Simulation summary

## Rh4SbAs3Se4 in R3
optB86b-vdW results
remark: doubtful: it includes the strain energy of another functional's geometry
excess enthalpy over a mechanical mixture of P213 RhSbSe and P213 RhAsSe: 18.02 meV per atom